First-principles data

MnCr2Se4 in P-1 (-3% biaxial strain in the (001) plane, other dimensions held) was studied in SCAN+rVV10, where its magnetic moment equals 0.00 μ_B/atom. Within HSE, BaSrIrNiO6 in F-43m is found to have an average volume per atom of 12.6 Å^3/atom. cadmium silicon diphosphide in I-42d (+0.5% strain applied along the [100] axis) was studied in PET-OMAD-S (machine-learned potential), where its lowest ω_opt(Γ) (< 0 if imaginary) equals 62.65 cm⁻¹. CaScZn4 in Pmmm (+2% (001) biaxial strain, out-of-plane dimension fixed) was studied in r²SCAN, where its lowest ω_opt(Γ) (< 0 if imaginary) equals 85.96 cm⁻¹. CsB2NbO6 in R-3m was studied in GGA-PBEsol (remark: doubtful), where its hole effective mass (harmonic mean over directions) equals 1.869 m₀. LiPr2Se3H in Immm was studied in r²SCAN, where its density of states within about 0.2 eV of the Fermi energy equals 0.507 states/eV per atom, its spin polarization near EF equals 93.97 % and its maximum local spin moment equals 2.088 μB. ZrSn2S4Se2 in P3m1 (P = 3 GPa) was studied in PET-OMat-S+D3(BJ) (machine-learned potential), where its average volume per atom equals 21.6 Å^3/atom. Within vdW-DF2, PtAg3 in Pm-3m (+1% strain applied along the [001] axis) (remark: without LO-TO splitting) is found to have a top zone-centre optical mode of 141 cm⁻¹. ordered PbGe0.5Si3.5 in R3m was studied in r2SCAN+SOC, where its density of states within about 0.2 eV of the Fermi energy equals 0.087 states/eV per atom. RuAuZn2 in P4/mmm was studied in vdW-DF3-opt1, where its density of states within about 0.2 eV of the Fermi energy equals 0.396 states/eV per atom and its average Fermi velocity equals 5.170 10⁵ m/s. Within GGA-PBEsol, TaMo in Fd-3m is found to have a density of states within about 0.2 eV of the Fermi energy of 0.690 states/eV per atom, an average Fermi velocity of 6.933 10⁵ m/s, a Drude plasma energy ħω_p averaged over directions of 8.047 eV and a directionally averaged resistivity–mean free path product of 6.414 10⁻¹⁶ Ω m². Ba2SrAl2As4 in C2/m was studied in LDA, where its formation energy equals -0.99 eV atom⁻¹.